monoclinic Ge3Si5 (#15), neutral vacancy on the Ge sublattice (V_Ge) (next to 1 Ge and 3 Si), 32-atom supercell by PBE → average outward breathing displacement of the defect's nearest neighbours -0.152 Å, maximum atomic displacement in the host lattice 0.229 Å
α-cristobalite SiO2 (P41212), Ge substituting for Si, 1 in 8 by PBEsol (remark: doubtful) → ⟨d⟩ from the doped site to its 4 NNs 1.755 Å, lattice volume change on a per-atom basis -0.345 %
zinc-blende HgSe (#216), (110) surface, 8.7 Å thick by LDA (remark: doubtful: it includes the strain energy of another functional's geometry) → γ_surf 0.30 J m-2
WC-type NbN, (11-20) surface, 7.3 Å thick by PBE → WF 4.11 eV [observed: NbN (phase not stated): work function 3.92 eV]
AgAl3 (P-6m2) by r2SCAN → density of states N(E) averaged over approximately EF ± 0.2 eV 0.355 states/eV per atom
trigonal AlGaInN3 (#156), (11-20) surface, 9.9 Å thick by LDA (remark: doubtful: it includes the strain energy of another functional's geometry) → γ_surf 1.69 J m-2
orthorhombic WTa (#67), (110) surface, 9.2 Å thick by r2SCAN → WF 4.01 eV
LiCuBr2 (P-4m2), sheet, 1 layer by PBE+D3(BJ) → ⟨dNN⟩ 2.488 Å, thickness d from the bottommost to the topmost atom 2.903 Å, a-axis length 4.041 Å
Sn3SiS8, neutral S vacancy (site 2 of 3) in a sheet, 24-atom cell by HSE06@PBE (remark: doubtful) → calculated largest gap near EF 1.173 eV
orthorhombic Al2Ni (#71), (001) surface, 16.0 Å thick by PBE → ⟨dNN⟩ 2.559 Å, distance between the top and bottom atomic planes of the slab 14.80 Å, minimum interatomic distance 2.539 Å
alpha-VSO5, neutral vacancy on the O sublattice (v_O) (1-fold site), 28-atom supercell by PBEsol → calculated largest gap near EF 2.104 eV, calculated electronic gap between occupied and empty levels 0.359 eV
Rb2CO3 (P63/mcm), (10-11) surface, 6.1 Å film by r2SCAN → γ_surf 0.27 J m-2
orthorhombic AlGaNP (#26) by PBEsol → volume per atom 15.0 A^3/atom
monoclinic GeSi5N8 (#6), Al atom occupying a Si lattice site (Al_Si) (site 3 of 5), 1 of 10 replaced by PBEsol (remark: doubtful) → total spin moment per cell 0.008 Bohr magnetons, largest local spin magnetic moment μ_spin 0.001 Bohr magnetons
Ga2Al3AsSb4 (Cm), neutral Ga interstitial, 30-atom cell by PBE+D3(BJ) → calculated electronic gap between occupied and empty levels 0.000 eV
akimotoite (MgSiO3) (#148), (0001) surface, 9.1 Å thick by PBE → ionization potential 5.07 eV
trigonal PbCdSeTe (#156) by PBE → volume per atom 39.1 A^3/atom
orthorhombic RuGeS (#31) by PBE → a-axis length 2.975 Å, lattice parameter b 5.358 Å, c-axis lattice parameter 6.087 Å, mass per unit volume 7.043 g/cm^3, ⟨dNN⟩ 2.355 Å, minimum interatomic distance 2.316 Å
monoclinic Zn2Mg2SeTe3 (#6), Sb atom occupying a Te lattice site (Sb_Te) (site 3 of 3), biaxial ε∥ = +2% in (001) (parent hex. {0001}), 1/12 substitution by PBEsol+D3 (remark: doubtful) → total spin moment per cell 0.264 Bohr magnetons, largest local spin magnetic moment μ_spin 0.116 Bohr magnetons
trigonal Ge2SiC (#156), neutral antisite Ge on the C sublattice (Ge_C), 36-atom supercell by LDA → density of states N(E) averaged over approximately EF ± 0.4 eV 0.134 states/eV per atom
orthorhombic ZnMgF4 (#65), neutral vacancy on the Mg sublattice (V_Mg), 24-atom supercell at -2% (001) epitaxial strain ({001} in tetragonal indexing), pure-element chemical potentials by PBE+D3 (remark: doubtful) → E_form 12.32 eV
monoclinic Hf2SSe3 (#6), Te atom occupying a Se lattice site (Te_Se) (site 1 of 3), 1 of 12 replaced by PET-OMat-S+D3(BJ) (machine-learned potential) → substitution energy 0.85 eV
orthorhombic GaCoAgO3 (#31), (100) surface, 8.0 Å thick by r2SCAN+rVV10 → calculated bandgap energy 0.00 eV
tetragonal AgLiCl2 (#123) by PET-OMAD-S (machine-learned potential) → B0 46 GPa